Relaxed structures from a DFT study of a neutral N atom on Si's site in clean Si(001)-2×1, with its top layer of P

They can include metastable forms and reference structures, such as a clean host or a free molecule. Learned potentials proposed many of the starting structures, and made any amorphous part.

A slab (H32NP16Si207, net moment 1 μB), relaxed in r2SCAN+rVV10 with the first 64 atoms held:
256
Lattice="15.3748 0 0 0 15.3748 0 0 0 32.5" pbc="T T F"
H 1.133 1.922 6
H 2.711 1.922 6
H 4.977 1.922 6
H 6.554 1.922 6
H 8.82 1.922 6
H 10.398 1.922 6
H 12.664 1.922 6
H 14.242 1.922 6
H 1.133 5.766 6
H 2.711 5.766 6
H 4.977 5.766 6
H 6.554 5.766 6
H 8.82 5.766 6
H 10.398 5.766 6
H 12.664 5.766 6
H 14.242 5.766 6
H 1.133 9.609 6
H 2.711 9.609 6
H 4.977 9.609 6
H 6.554 9.609 6
H 8.82 9.609 6
H 10.398 9.609 6
H 12.664 9.609 6
H 14.242 9.609 6
H 1.133 13.453 6
H 2.711 13.453 6
H 4.977 13.453 6
H 6.554 13.453 6
H 8.82 13.453 6
H 10.398 13.453 6
H 12.664 13.453 6
H 14.242 13.453 6
Si 0 1.922 6.968
Si 3.844 1.922 6.968
Si 7.687 1.922 6.968
Si 11.531 1.922 6.968
Si 0 5.766 6.968
Si 3.844 5.766 6.968
Si 7.687 5.766 6.968
Si 11.531 5.766 6.968
Si 0 9.609 6.968
Si 3.844 9.609 6.968
Si 7.687 9.609 6.968
Si 11.531 9.609 6.968
Si 0 13.453 6.968
Si 3.844 13.453 6.968
Si 7.687 13.453 6.968
Si 11.531 13.453 6.968
Si 0 0 8.327
Si 3.844 0 8.327
Si 7.687 0 8.327
Si 11.531 0 8.327
Si 0 3.844 8.327
Si 3.844 3.844 8.327
Si 7.687 3.844 8.327
Si 11.531 3.844 8.327
Si 0 7.687 8.327
Si 3.844 7.687 8.327
Si 7.687 7.687 8.327
Si 11.531 7.687 8.327
Si 0 11.531 8.327
Si 3.844 11.531 8.327
Si 7.687 11.531 8.327
Si 11.531 11.531 8.327
Si 1.925 0 9.674
Si 5.774 0 9.692
Si 9.609 0 9.68
Si 13.456 0 9.686
Si 1.923 3.839 9.67
Si 5.776 3.85 9.69
Si 13.455 3.844 9.684
Si 9.588 3.892 9.718
Si 1.921 7.687 9.67
Si 5.756 7.688 9.671
Si 9.616 7.687 9.671
Si 13.454 7.687 9.684
Si 1.923 11.536 9.67
Si 5.776 11.525 9.69
Si 9.588 11.482 9.719
Si 13.455 11.53 9.684
Si 1.939 1.921 11.024
Si 5.789 1.931 11.047
Si 9.622 1.938 11.023
Si 13.467 1.923 11.044
Si 1.912 5.761 11.012
Si 5.764 5.784 11.043
Si 13.446 5.767 11.042
Si 1.912 9.614 11.012
Si 5.764 9.591 11.043
Si 13.446 9.608 11.043
Si 5.789 13.444 11.047
Si 9.622 13.437 11.023
Si 1.939 13.453 11.024
Si 13.467 13.452 11.044
Si 9.545 5.849 11.114
Si 9.545 9.526 11.114
Si 0.031 1.922 12.387
Si 3.855 1.925 12.386
Si 11.536 1.927 12.389
Si 7.724 1.995 12.395
Si 0.013 5.765 12.383
Si 3.824 5.766 12.364
Si 11.519 5.778 12.396
Si 0.013 9.61 12.383
Si 3.824 9.609 12.364
Si 11.519 9.597 12.396
Si 7.724 13.38 12.395
Si 11.536 13.448 12.389
Si 0.031 13.453 12.387
Si 3.855 13.45 12.386
Si 7.591 6.092 12.509
Si 7.591 9.283 12.508
N 7.277 7.688 13.377
Si 0.047 0 13.742
Si 3.858 0 13.738
Si 7.74 0 13.727
Si 11.542 0 13.74
Si 0.046 3.845 13.741
Si 3.859 3.852 13.733
Si 11.539 3.851 13.744
Si 7.728 3.997 13.74
Si 0.08 7.687 13.735
Si 3.893 7.688 13.71
Si 7.728 11.377 13.74
Si 0.046 11.53 13.741
Si 3.859 11.523 13.733
Si 11.539 11.524 13.744
Si 11.583 7.687 13.756
Si 6.027 7.687 14.721
Si 5.807 0 15.048
Si 1.957 0 15.131
Si 9.64 0 15.131
Si 13.485 0 15.06
Si 1.96 3.846 15.127
Si 5.804 3.845 15.052
Si 13.486 3.845 15.06
Si 9.637 3.865 15.134
Si 1.997 7.687 15.119
Si 13.528 7.687 15.069
Si 1.96 11.529 15.127
Si 5.805 11.53 15.052
Si 9.637 11.51 15.133
Si 13.486 11.53 15.06
Si 9.796 7.687 15.246
Si 5.91 5.84 16.264
Si 5.91 9.535 16.264
Si 5.817 1.921 16.388
Si 13.495 1.923 16.4
Si 13.52 5.765 16.404
Si 13.52 9.61 16.404
Si 5.817 13.454 16.388
Si 13.495 13.452 16.4
Si 1.967 1.924 16.499
Si 9.648 1.929 16.493
Si 1.993 5.772 16.49
Si 9.696 5.754 16.536
Si 1.993 9.603 16.49
Si 9.696 9.62 16.536
Si 9.648 13.446 16.493
Si 1.967 13.451 16.499
Si 4.022 5.813 17.716
Si 4.022 9.561 17.716
Si 3.953 1.923 17.793
Si 7.68 1.923 17.802
Si 11.629 1.925 17.804
Si 15.368 1.924 17.805
Si 0.019 5.767 17.805
Si 7.697 5.773 17.784
Si 11.672 5.76 17.831
Si 0.019 9.608 17.805
Si 7.697 9.602 17.784
Si 11.672 9.615 17.832
Si 11.629 13.45 17.804
Si 3.953 13.451 17.793
Si 7.68 13.452 17.802
Si 15.368 13.451 17.805
Si 4.019 3.879 19.102
Si 7.669 3.852 19.148
Si 4.002 7.687 19.134
Si 4.019 11.496 19.102
Si 7.669 11.523 19.148
Si 3.981 0 19.153
Si 7.663 0 19.159
Si 11.659 0 19.159
Si 15.35 0 19.16
Si 11.683 3.836 19.177
Si 15.365 3.846 19.163
Si 7.674 7.687 19.152
Si 11.68 7.687 19.177
Si 15.361 7.687 19.163
Si 11.683 11.539 19.177
Si 15.365 11.529 19.163
Si 1.983 0 20.347
Si 2.015 3.861 20.319
Si 2 7.687 20.337
Si 2.015 11.513 20.319
Si 9.663 0 20.357
Si 9.67 3.848 20.351
Si 9.671 7.687 20.357
Si 9.67 11.527 20.351
Si 5.823 0 20.669
Si 13.508 0 20.673
Si 13.527 3.839 20.685
Si 5.83 3.851 20.658
Si 5.833 7.687 20.663
Si 13.523 7.687 20.685
Si 5.83 11.524 20.658
Si 13.527 11.535 20.685
Si 2.005 1.935 21.612
Si 9.67 1.926 21.637
Si 1.996 5.768 21.626
Si 9.673 5.766 21.641
Si 1.996 9.606 21.626
Si 9.673 9.609 21.641
Si 2.005 13.439 21.612
Si 9.67 13.449 21.637
Si 5.831 1.927 22.079
Si 13.521 1.918 22.097
Si 5.833 5.767 22.084
Si 13.521 5.764 22.1
Si 5.833 9.607 22.084
Si 13.521 9.611 22.1
Si 5.831 13.447 22.079
Si 13.521 13.456 22.097
Si 0.301 1.929 23.184
Si 3.695 1.924 23.191
Si 7.969 1.926 23.201
Si 11.374 1.923 23.204
Si 0.295 5.765 23.196
Si 3.694 5.767 23.196
Si 7.971 5.766 23.205
Si 11.375 5.766 23.208
Si 0.295 9.61 23.196
Si 3.694 9.607 23.197
Si 7.971 9.609 23.205
Si 11.375 9.609 23.208
Si 0.301 13.446 23.184
Si 7.969 13.449 23.201
Si 3.695 13.451 23.191
Si 11.374 13.452 23.204
P 0.854 0 24.447
P 3.149 0 24.46
P 8.518 0 24.473
P 10.817 0 24.473
P 0.846 3.844 24.469
P 3.143 3.844 24.469
P 8.52 3.844 24.478
P 10.818 3.843 24.48
P 0.847 7.688 24.47
P 3.145 7.687 24.471
P 8.522 7.688 24.48
P 10.821 7.687 24.48
P 0.846 11.531 24.469
P 3.143 11.531 24.469
P 8.52 11.531 24.478
P 10.818 11.531 24.48

A slab (H32NP16Si207, net moment 1 μB), relaxed in r2SCAN+rVV10 with the first 64 atoms held:
256
Lattice="15.3748 0 0 0 15.3748 0 0 0 32.5" pbc="T T F"
H 1.133 1.922 6
H 2.711 1.922 6
H 4.977 1.922 6
H 6.554 1.922 6
H 8.82 1.922 6
H 10.398 1.922 6
H 12.664 1.922 6
H 14.242 1.922 6
H 1.133 5.766 6
H 2.711 5.766 6
H 4.977 5.766 6
H 6.554 5.766 6
H 8.82 5.766 6
H 10.398 5.766 6
H 12.664 5.766 6
H 14.242 5.766 6
H 1.133 9.609 6
H 2.711 9.609 6
H 4.977 9.609 6
H 6.554 9.609 6
H 8.82 9.609 6
H 10.398 9.609 6
H 12.664 9.609 6
H 14.242 9.609 6
H 1.133 13.453 6
H 2.711 13.453 6
H 4.977 13.453 6
H 6.554 13.453 6
H 8.82 13.453 6
H 10.398 13.453 6
H 12.664 13.453 6
H 14.242 13.453 6
Si 0 1.922 6.968
Si 3.844 1.922 6.968
Si 7.687 1.922 6.968
Si 11.531 1.922 6.968
Si 0 5.766 6.968
Si 3.844 5.766 6.968
Si 7.687 5.766 6.968
Si 11.531 5.766 6.968
Si 0 9.609 6.968
Si 3.844 9.609 6.968
Si 7.687 9.609 6.968
Si 11.531 9.609 6.968
Si 0 13.453 6.968
Si 3.844 13.453 6.968
Si 7.687 13.453 6.968
Si 11.531 13.453 6.968
Si 0 0 8.327
Si 3.844 0 8.327
Si 7.687 0 8.327
Si 11.531 0 8.327
Si 0 3.844 8.327
Si 3.844 3.844 8.327
Si 7.687 3.844 8.327
Si 11.531 3.844 8.327
Si 0 7.687 8.327
Si 3.844 7.687 8.327
Si 7.687 7.687 8.327
Si 11.531 7.687 8.327
Si 0 11.531 8.327
Si 3.844 11.531 8.327
Si 7.687 11.531 8.327
Si 11.531 11.531 8.327
Si 5.766 -0.001 9.689
Si 13.452 -0.001 9.689
Si 1.922 3.843 9.68
Si 5.766 3.843 9.688
Si 9.609 3.844 9.678
Si 13.453 3.843 9.688
Si 1.922 7.688 9.68
Si 5.766 7.688 9.688
Si 9.609 7.688 9.678
Si 13.452 7.688 9.688
Si 1.922 11.536 9.683
Si 5.766 11.532 9.689
Si 9.609 11.533 9.679
Si 13.452 11.532 9.689
Si 1.922 15.37 9.683
Si 9.609 15.373 9.68
Si 1.922 1.919 11.031
Si 5.767 1.921 11.049
Si 9.609 1.921 11.03
Si 13.451 1.921 11.049
Si 1.922 5.766 11.034
Si 5.767 5.766 11.049
Si 9.609 5.766 11.03
Si 13.452 5.766 11.049
Si 1.922 9.612 11.032
Si 5.767 9.61 11.049
Si 9.609 9.61 11.03
Si 13.451 9.61 11.049
Si 9.609 13.453 11.037
Si 1.922 13.453 11.052
Si 5.768 13.453 11.054
Si 13.45 13.453 11.054
Si 0.009 1.92 12.397
Si 3.834 1.92 12.396
Si 7.7 1.922 12.398
Si 11.519 1.922 12.399
Si 0.008 5.765 12.399
Si 3.836 5.766 12.399
Si 7.699 5.765 12.398
Si 11.519 5.766 12.398
Si 0.009 9.611 12.396
Si 3.835 9.611 12.396
Si 7.7 9.609 12.398
Si 11.519 9.609 12.399
Si -0.001 13.453 12.415
Si 3.845 13.453 12.415
Si 7.699 13.453 12.407
Si 11.519 13.453 12.408
Si 0.004 0.008 13.768
Si 3.839 0.009 13.768
Si 7.707 0.005 13.763
Si 11.512 0.005 13.763
Si 0.014 3.84 13.754
Si 3.83 3.841 13.753
Si 7.706 3.844 13.756
Si 11.512 3.844 13.756
Si 0.014 7.691 13.753
Si 3.83 7.691 13.754
Si 7.707 7.687 13.756
Si 11.512 7.687 13.756
Si 0.004 11.522 13.768
Si 3.84 11.523 13.768
Si 7.707 11.526 13.763
Si 11.512 11.526 13.763
Si 1.922 -0.001 15.143
Si 5.78 0.019 15.101
Si 13.438 0.019 15.101
Si 1.922 3.841 15.14
Si 5.768 3.841 15.077
Si 13.451 3.841 15.077
Si 1.922 7.69 15.14
Si 5.768 7.69 15.077
Si 13.451 7.69 15.077
Si 1.922 11.532 15.143
Si 5.781 11.512 15.101
Si 13.438 11.512 15.101
Si 9.609 0.006 15.16
Si 9.609 3.846 15.152
Si 9.609 7.685 15.152
Si 9.609 11.525 15.16
Si 5.759 5.766 16.409
Si 13.46 5.766 16.409
Si 5.767 13.453 16.417
Si 13.452 13.453 16.417
Si 1.922 1.919 16.51
Si 5.793 1.947 16.458
Si 9.61 1.932 16.536
Si 13.426 1.948 16.458
Si 1.922 5.766 16.505
Si 9.609 5.766 16.525
Si 1.922 9.613 16.51
Si 5.793 9.584 16.458
Si 9.609 9.599 16.536
Si 13.426 9.584 16.458
Si 1.922 13.453 16.515
Si 9.609 13.453 16.523
Si 3.893 1.921 17.82
Si 15.326 1.921 17.82
Si 3.891 5.766 17.812
Si 7.622 5.766 17.817
Si 11.597 5.765 17.817
Si 15.328 5.766 17.812
Si 3.893 9.61 17.82
Si 15.325 9.611 17.82
Si 3.897 13.453 17.821
Si 7.632 13.453 17.823
Si 11.587 13.453 17.823
Si 15.322 13.453 17.821
Si 7.672 1.967 17.886
Si 11.547 1.966 17.887
Si 7.672 9.565 17.887
Si 11.547 9.565 17.886
Si 3.919 -0.001 19.178
Si 7.607 0.003 19.18
Si 11.612 0.002 19.181
Si 15.299 0 19.178
Si 3.907 3.844 19.165
Si 15.311 3.844 19.165
Si 3.908 7.688 19.165
Si 15.312 7.688 19.165
Si 3.919 11.531 19.177
Si 7.607 11.529 19.181
Si 11.612 11.528 19.181
Si 15.3 11.532 19.178
Si 7.652 3.918 19.259
Si 11.566 3.918 19.26
Si 7.653 7.613 19.259
Si 11.567 7.613 19.259
Si 1.922 0 20.376
Si 9.609 0.028 20.358
Si 1.922 3.847 20.377
Si 1.923 7.684 20.377
Si 1.922 11.531 20.376
Si 9.609 11.504 20.358
Si 9.609 4.134 20.559
Si 9.61 7.398 20.559
Si 5.761 0.001 20.688
Si 13.458 0 20.688
Si 5.74 3.846 20.664
Si 13.478 3.846 20.664
Si 5.741 7.685 20.664
Si 13.479 7.685 20.664
Si 5.761 11.531 20.687
Si 13.458 11.53 20.688
Si 9.609 2.012 21.581
N 9.609 5.765 21.617
Si 9.61 9.52 21.581
Si 9.609 13.453 21.641
Si 1.921 1.923 21.658
Si 1.922 5.765 21.664
Si 1.923 9.608 21.657
Si 1.922 13.453 21.658
Si 5.786 5.765 22.046
Si 13.433 5.765 22.046
Si 5.754 1.931 22.089
Si 13.464 1.93 22.089
Si 5.755 9.601 22.089
Si 13.465 9.6 22.089
Si 5.76 13.453 22.107
Si 13.459 13.453 22.107
Si 8.1 5.764 22.852
Si 11.119 5.766 22.852
Si 7.919 1.922 23.139
Si 11.299 1.922 23.138
Si 7.92 9.609 23.138
Si 11.3 9.609 23.139
Si 0.22 1.926 23.224
Si 3.623 1.926 23.223
Si 0.205 5.765 23.22
Si 3.64 5.766 23.22
Si 0.221 9.605 23.223
Si 3.624 9.605 23.224
Si 0.223 13.453 23.225
Si 3.621 13.453 23.225
Si 7.907 13.453 23.203
Si 11.312 13.453 23.203
P 8.481 3.951 24.255
P 10.739 3.951 24.253
P 8.48 7.58 24.253
P 10.738 7.579 24.254
P 8.464 0.028 24.449
P 10.754 0.029 24.448
P 8.464 11.502 24.448
P 10.755 11.503 24.449
P 0.773 0.001 24.495
P 3.071 0.002 24.495
P 0.771 3.848 24.494
P 3.072 3.847 24.494
P 0.772 7.684 24.494
P 3.073 7.683 24.494
P 0.773 11.529 24.495
P 3.071 11.53 24.495

A slab (H32NP16Si207, net moment 1 μB), relaxed in r2SCAN+rVV10 with the first 64 atoms held:
256
Lattice="15.3748 0 0 0 15.3748 0 0 0 32.5" pbc="T T F"
H 1.133 1.922 6
H 2.711 1.922 6
H 4.977 1.922 6
H 6.554 1.922 6
H 8.82 1.922 6
H 10.398 1.922 6
H 12.664 1.922 6
H 14.242 1.922 6
H 1.133 5.766 6
H 2.711 5.766 6
H 4.977 5.766 6
H 6.554 5.766 6
H 8.82 5.766 6
H 10.398 5.766 6
H 12.664 5.766 6
H 14.242 5.766 6
H 1.133 9.609 6
H 2.711 9.609 6
H 4.977 9.609 6
H 6.554 9.609 6
H 8.82 9.609 6
H 10.398 9.609 6
H 12.664 9.609 6
H 14.242 9.609 6
H 1.133 13.453 6
H 2.711 13.453 6
H 4.977 13.453 6
H 6.554 13.453 6
H 8.82 13.453 6
H 10.398 13.453 6
H 12.664 13.453 6
H 14.242 13.453 6
Si 0 1.922 6.968
Si 3.844 1.922 6.968
Si 7.687 1.922 6.968
Si 11.531 1.922 6.968
Si 0 5.766 6.968
Si 3.844 5.766 6.968
Si 7.687 5.766 6.968
Si 11.531 5.766 6.968
Si 0 9.609 6.968
Si 3.844 9.609 6.968
Si 7.687 9.609 6.968
Si 11.531 9.609 6.968
Si 0 13.453 6.968
Si 3.844 13.453 6.968
Si 7.687 13.453 6.968
Si 11.531 13.453 6.968
Si 0 0 8.327
Si 3.844 0 8.327
Si 7.687 0 8.327
Si 11.531 0 8.327
Si 0 3.844 8.327
Si 3.844 3.844 8.327
Si 7.687 3.844 8.327
Si 11.531 3.844 8.327
Si 0 7.687 8.327
Si 3.844 7.687 8.327
Si 7.687 7.687 8.327
Si 11.531 7.687 8.327
Si 0 11.531 8.327
Si 3.844 11.531 8.327
Si 7.687 11.531 8.327
Si 11.531 11.531 8.327
Si 1.922 0 9.69
Si 5.765 0 9.689
Si 9.609 0 9.68
Si 13.454 0 9.689
Si 1.922 3.845 9.68
Si 5.766 3.845 9.688
Si 9.609 3.844 9.677
Si 13.453 3.845 9.688
Si 1.922 7.687 9.681
Si 5.766 7.687 9.687
Si 9.609 7.687 9.677
Si 13.453 7.687 9.688
Si 1.922 11.53 9.68
Si 5.766 11.53 9.688
Si 9.609 11.531 9.677
Si 13.453 11.53 9.688
Si 1.922 1.93 11.045
Si 5.765 1.923 11.05
Si 9.609 1.924 11.033
Si 13.454 1.924 11.05
Si 1.922 5.766 11.036
Si 5.766 5.766 11.049
Si 9.609 5.766 11.029
Si 13.452 5.766 11.049
Si 1.922 9.609 11.036
Si 5.766 9.608 11.049
Si 9.609 9.609 11.029
Si 13.452 9.609 11.049
Si 1.922 13.444 11.045
Si 5.765 13.451 11.05
Si 9.609 13.451 11.032
Si 13.453 13.451 11.05
Si 0.004 1.932 12.409
Si 3.84 1.932 12.409
Si 7.697 1.925 12.398
Si 11.522 1.925 12.398
Si 0.008 5.767 12.401
Si 3.837 5.767 12.401
Si 7.7 5.767 12.396
Si 11.519 5.767 12.397
Si 0.008 9.608 12.401
Si 3.836 9.608 12.401
Si 7.7 9.608 12.396
Si 11.519 9.608 12.397
Si 0.004 13.443 12.409
Si 3.84 13.442 12.409
Si 7.697 13.45 12.398
Si 11.522 13.45 12.398
Si 0.016 0 13.753
Si 3.828 0 13.753
Si 7.704 0 13.75
Si 11.515 0 13.75
Si 7.704 3.848 13.757
Si 11.514 3.848 13.757
Si 0.001 3.858 13.775
Si 3.843 3.858 13.775
Si 0.012 7.687 13.76
Si 3.832 7.687 13.759
Si 7.708 7.687 13.756
Si 11.511 7.687 13.756
Si 0.001 11.517 13.775
Si 3.843 11.516 13.775
Si 7.704 11.527 13.757
Si 11.514 11.527 13.757
Si 1.922 0 15.144
Si 5.766 0 15.071
Si 9.609 0 15.14
Si 13.453 0 15.071
Si 1.922 3.848 15.147
Si 9.609 3.843 15.145
Si 5.787 3.871 15.109
Si 13.431 3.872 15.109
Si 1.922 7.687 15.143
Si 5.774 7.687 15.083
Si 13.445 7.687 15.082
Si 1.922 11.526 15.147
Si 5.788 11.503 15.109
Si 9.609 11.532 15.145
Si 13.431 11.504 15.109
Si 9.61 7.687 15.153
Si 5.767 1.925 16.412
Si 13.452 1.925 16.412
Si 5.767 13.45 16.412
Si 13.452 13.45 16.412
Si 1.922 1.924 16.513
Si 9.609 1.92 16.512
Si 1.922 5.769 16.515
Si 5.805 5.805 16.469
Si 9.61 5.761 16.52
Si 13.414 5.805 16.469
Si 1.922 9.606 16.515
Si 5.805 9.57 16.469
Si 9.609 9.614 16.52
Si 13.414 9.57 16.469
Si 1.922 13.451 16.513
Si 9.609 13.455 16.512
Si 3.897 1.924 17.817
Si 7.634 1.921 17.814
Si 11.585 1.921 17.815
Si 15.321 1.924 17.817
Si 3.899 5.772 17.822
Si 15.32 5.772 17.822
Si 3.899 9.602 17.822
Si 15.319 9.603 17.822
Si 3.897 13.451 17.817
Si 7.634 13.454 17.815
Si 11.585 13.454 17.814
Si 15.322 13.451 17.817
Si 7.694 5.814 17.897
Si 11.525 5.814 17.897
Si 7.694 9.561 17.897
Si 11.525 9.561 17.897
Si 3.919 0 19.17
Si 7.608 0 19.168
Si 11.611 0 19.168
Si 15.299 0 19.17
Si 3.921 3.847 19.172
Si 7.612 3.843 19.166
Si 11.607 3.843 19.166
Si 15.298 3.847 19.172
Si 3.945 7.688 19.174
Si 15.273 7.687 19.174
Si 3.921 11.528 19.172
Si 7.612 11.531 19.166
Si 11.607 11.532 19.166
Si 15.298 11.528 19.172
Si 7.867 7.687 19.367
Si 11.351 7.688 19.368
Si 9.609 3.95 20.346
Si 9.61 11.425 20.346
Si 1.922 0 20.369
Si 9.609 0 20.351
Si 1.922 3.846 20.371
Si 1.922 7.687 20.368
N 9.611 7.687 20.372
Si 1.922 11.528 20.371
Si 5.762 0 20.677
Si 13.457 0 20.677
Si 5.765 3.852 20.677
Si 13.453 3.853 20.676
Si 5.832 7.687 20.664
Si 13.387 7.688 20.664
Si 5.766 11.522 20.676
Si 13.454 11.522 20.676
Si 9.61 6.047 21.421
Si 9.61 9.328 21.421
Si 9.61 1.969 21.601
Si 9.61 13.406 21.601
Si 1.922 1.923 21.652
Si 1.922 5.769 21.654
Si 1.922 9.606 21.654
Si 1.922 13.452 21.652
Si 5.758 1.927 22.087
Si 13.461 1.927 22.087
Si 5.756 5.784 22.08
Si 13.463 5.784 22.08
Si 5.756 9.591 22.08
Si 13.463 9.591 22.08
Si 5.758 13.448 22.087
Si 13.461 13.448 22.087
Si 7.942 5.857 23.06
Si 11.277 5.856 23.06
Si 7.942 9.519 23.059
Si 11.277 9.519 23.06
Si 0.22 1.924 23.217
Si 3.624 1.924 23.216
Si 7.909 1.937 23.157
Si 11.31 1.937 23.157
Si 0.219 5.772 23.217
Si 3.625 5.772 23.217
Si 0.219 9.603 23.217
Si 3.625 9.603 23.217
Si 7.909 13.438 23.157
Si 11.31 13.438 23.157
Si 0.22 13.451 23.217
Si 3.624 13.451 23.216
P 8.467 3.935 24.321
P 10.753 3.935 24.321
P 8.467 11.439 24.32
P 10.753 11.44 24.322
P 8.464 0 24.43
P 10.755 0 24.431
P 8.462 7.688 24.431
P 10.758 7.687 24.432
P 0.772 0 24.488
P 3.071 0 24.488
P 0.77 3.847 24.489
P 3.071 3.846 24.487
P 0.771 7.688 24.496
P 3.07 7.687 24.494
P 0.771 11.528 24.488
P 3.072 11.528 24.488
